We ran r2SCAN meta-GGA on an O atom (bonded to 1 In, 1 Ga and 1 Zn; 2.95 Å from the defect) at an O vacancy holding two H (charge 0; as two H on metals; the missing O was bonded to 2 Ga and 2 Zn; nearest metals Ga at 1.8 Å, Zn at 2.1 Å, Ga at 2.7 Å, Zn at 2.7 Å and Zn at 3.6 Å) in InGaZnO4 (amorphous, low density, 5.24 g/cm³) (remark: not checked against measurements; a learned potential made the glass; includes a lasting rearrangement of the glass; with the core hole its sign may differ) and found that its initial-state chemical shift of the O 1s binding energy from its mean in the defect-free film is -0.72 eV and its initial-state O 1s core-level binding energy shift relative to the same atom in the defect-free structure is -0.38 eV.